Simulation summary

When a B-for-Si substitution in β-Si3N4 in P63/m, hexagonal (neutral spin-1/2 defects at 1×10²⁰ cm⁻³, direction-averaged) is calculated with HSE06 (partly with r2SCAN force constants) + T-matrix and Boltzmann transport (remark: the same calculation in r2SCAN missed its lab check; leaves out scattering by the defect's spin or reorientation; this method makes the pure crystal's conductivity far too high), the lattice contribution to the thermal conductivity at 200 K is 243 W m-1 K-1, the lattice contribution to the thermal conductivity at 400 K is 107 W m-1 K-1 and the lattice contribution to the thermal conductivity at 600 K is 68.8 W m-1 K-1.
When interstitial Cr in zinc-blende GaAs in F-43m (charge +1, 5 unpaired electrons, no free-carrier scattering, 1e20 defects/cm³) is calculated with HSE06 (partly with r2SCAN force constants) + T-matrix and Boltzmann transport (remark: the same calculation in r2SCAN missed its lab check on dopants that give free carriers; the defect's scattering is probably a little low; leaves out scattering by the defect's spin or reorientation), the lattice contribution to the thermal conductivity at 200 K is 40.2 W m-1 K-1, the lattice contribution to the thermal conductivity at 400 K is 22.5 W m-1 K-1 and the lattice contribution to the thermal conductivity at 600 K is 15.6 W m-1 K-1.
We ran r2SCAN + T-matrix and Boltzmann transport on a S-for-O substitution in rutile SnO2 in P42/mnm, tetragonal (isotropic average, with 1e20 neutral defects per cm³) (remark: this method missed its lab check) and found that its lattice contribution to the thermal conductivity at 200 K is 54.1 W m-1 K-1, its lattice contribution to the thermal conductivity at 400 K is 27.1 W m-1 K-1 and its lattice contribution to the thermal conductivity at 600 K is 18.1 W m-1 K-1.
We ran HSE06 (partly with r2SCAN force constants) + T-matrix and Boltzmann transport on W on C's site in C in Fd-3m (charge -1, 1 unpaired electron, no free-carrier scattering, 1e20 defects/cm³) (remark: the same calculation in r2SCAN missed its lab check on dopants that give free carriers; leaves out scattering by the defect's spin or reorientation; rough, as its electronic state depends on the k-points; the force constants are rough) and found that its lattice contribution to the thermal conductivity at 200 K is 451 W m-1 K-1, its lattice contribution to the thermal conductivity at 400 K is 408 W m-1 K-1 and its lattice contribution to the thermal conductivity at 600 K is 390 W m-1 K-1.
We ran HSE06 (partly with r2SCAN force constants) + T-matrix and Boltzmann transport on a Na-for-In substitution in c-In2O3 (In site with C2 symmetry, charge state -2, free-carrier scattering neglected, defect concentration 1 × 10²⁰ cm⁻³) (remark: the same calculation in r2SCAN missed its lab check on dopants that give free carriers; the defect's scattering is probably a little low; the change in the bonds probably reaches beyond the atoms calculated) and found that its lattice contribution to the thermal conductivity at 200 K is 19.1 W m-1 K-1, its lattice contribution to the thermal conductivity at 400 K is 8.70 W m-1 K-1 and its lattice contribution to the thermal conductivity at 600 K is 5.94 W m-1 K-1.
We ran HSE06 (partly with r2SCAN force constants) + T-matrix and Boltzmann transport on a Ti-for-Al substitution in wurtzite AlN in P63mc, hexagonal (orientation-averaged, defect charge -1, spin moment 2 μB, concentration 1·10²⁰ cm⁻³, neglecting scattering by free electrons and holes) (remark: the same calculation in r2SCAN missed its lab check on dopants that give free carriers; the defect's scattering is probably a little low; leaves out scattering by the defect's spin or reorientation) and found that its lattice contribution to the thermal conductivity at 200 K is 227 W m-1 K-1, its lattice contribution to the thermal conductivity at 400 K is 118 W m-1 K-1 and its lattice contribution to the thermal conductivity at 600 K is 83.1 W m-1 K-1.
We ran r2SCAN + T-matrix and Boltzmann transport on a Ni-for-Ga substitution in α-GaN (orientation-averaged, defect charge -1, spin moment 2 μB, concentration 1·10²⁰ cm⁻³, neglecting scattering by free electrons and holes) (remark: this method missed its lab check on dopants that give free carriers; the defect's scattering is probably a little low; leaves out scattering by the defect's spin or reorientation) and found that its lattice contribution to the thermal conductivity at 200 K is 185 W m-1 K-1, its lattice contribution to the thermal conductivity at 400 K is 104 W m-1 K-1 and its lattice contribution to the thermal conductivity at 600 K is 74.5 W m-1 K-1.
When an As-for-Zn substitution in zinc blende ZnTe (1E20 defects/cc, defect charge +1, free-carrier scattering off) is calculated with PBEsol (partly with r2SCAN force constants) + T-matrix and Boltzmann transport (remark: the same calculation in r2SCAN missed its lab check on dopants that give free carriers; the defect's scattering is probably a little low; from a small supercell, whose images affect the defect strongly), the lattice contribution to the thermal conductivity at 200 K is 12.4 W m-1 K-1, the lattice contribution to the thermal conductivity at 400 K is 7.19 W m-1 K-1 and the lattice contribution to the thermal conductivity at 600 K is 5.02 W m-1 K-1.
We ran HSE06 (partly with r2SCAN force constants) + T-matrix and Boltzmann transport on an Au-for-Ga substitution in monoclinic Ga2O3 (octahedral Ga site, neutral charge state, defect concentration 1 × 10²⁰ cm⁻³, directionally averaged) (remark: the same calculation in r2SCAN missed its lab check) and found that its lattice contribution to the thermal conductivity at 200 K is 20.1 W m-1 K-1, its lattice contribution to the thermal conductivity at 400 K is 10.1 W m-1 K-1 and its lattice contribution to the thermal conductivity at 600 K is 6.86 W m-1 K-1.
We ran HSE06 (partly with r2SCAN force constants) + T-matrix and Boltzmann transport on N in an interstitial position in corundum (Al2O3) (defect charge +3, conc. 1E20 cm-3, w/o free-carrier scattering, directional avg.) (remark: the same calculation in r2SCAN missed its lab check on dopants that give free carriers; the defect's scattering is probably a little low) and found that its lattice contribution to the thermal conductivity at 200 K is 43.7 W m-1 K-1, its lattice contribution to the thermal conductivity at 400 K is 20.1 W m-1 K-1 and its lattice contribution to the thermal conductivity at 600 K is 13.9 W m-1 K-1.
When Co in an interstitial position in diamond cubic Si in Fd-3m, cubic (charge state +1, 2 unpaired electrons, free-carrier scattering neglected, defect concentration 1 × 10²⁰ cm⁻³) is calculated with HSE06 (partly with r2SCAN force constants) + T-matrix and Boltzmann transport (remark: the same calculation in r2SCAN missed its lab check on dopants that give free carriers; leaves out scattering by the defect's spin or reorientation), the lattice contribution to the thermal conductivity at 200 K is 141 W m-1 K-1, the lattice contribution to the thermal conductivity at 400 K is 73.1 W m-1 K-1 and the lattice contribution to the thermal conductivity at 600 K is 50.4 W m-1 K-1.
When a Mn-for-Zn substitution in rhombohedral ZnInGaO4 in R3m, rhombohedral (modeled as ordered, 1 x 10^20 defects per cm^3 of charge +1 and 4 unpaired spins, ignoring phonon scattering by free carriers, mean over all directions) is calculated with PBEsol (partly with r2SCAN force constants) + T-matrix and Boltzmann transport (remark: the same calculation in r2SCAN missed its lab check on dopants that give free carriers; the defect's scattering is probably a little low; leaves out scattering by the defect's spin or reorientation; the real, disordered material conducts heat much less well), the lattice contribution to the thermal conductivity at 200 K is 33.9 W m-1 K-1, the lattice contribution to the thermal conductivity at 400 K is 14.6 W m-1 K-1 and the lattice contribution to the thermal conductivity at 600 K is 9.43 W m-1 K-1.